First-principles data

Within rev-vdW-DF2, substitutional Mg at a site 5.2 Å below the Rh(110) surface is found to have a h_Mg above the clean-surface top atomic plane of -5.27 Å, a Mg off-centering distance of 0.04 Å, a r(Mg–nearest Rh) of 2.65 Å, an AIM atomic charge q_Mg of 1.52 e and a greatest distance moved by a host atom of 0.05 Å.

Within rev-vdW-DF2, Mg_Si in NiSi2(111) (Si termination, depth 3.0 Å) is found to have a h_Mg above the clean-surface top atomic plane of -2.98 Å, a Mg off-centering distance of 0.06 Å, a r(Mg–nearest Ni) of 2.45 Å, a r(Mg–nearest Si) of 2.71 Å, an AIM atomic charge q_Mg of 1.50 e and a greatest distance moved by a host atom of 0.19 Å.